Calculated properties

* bare TiN(100), hydridodimethylaluminium adsorbed on a full inhibitor layer of aniline (bound by aniline → C6H6N* + ½ H2; 4.5 per nm²), 1.78 nm² cell: r2SCAN+rVV10 d_min(Al_molecule–C_inhibitor) 2.48 angstrom, z(Al, precursor) − z(top heavy atom, undisturbed layer) 2.0 angstrom, net Bader charge of the adsorbed molecule -0.01 e
* bare Cu(111), AlCl3 adsorbed on a full inhibitor layer of aniline (bound by aniline → C6H6N* + ½ H2; 5.4 per nm²), less one molecule per cell,, 1.48 nm² cell: r2SCAN+rVV10 (remark: it binds more strongly between the inhibitors) d_min(Al_molecule–C_inhibitor) 2.20 angstrom, z(Al, precursor) − z(top heavy atom, undisturbed layer) 1.6 angstrom, net Bader charge of the adsorbed molecule -0.05 e